Computed values

tetragonal Sr-Ag-Bi compound SrAg2Bi2 (100) surface (P4/nmm), 4.7-Å-thick slab by r2SCAN meta-GGA => surface energy γ 0.50 J m-2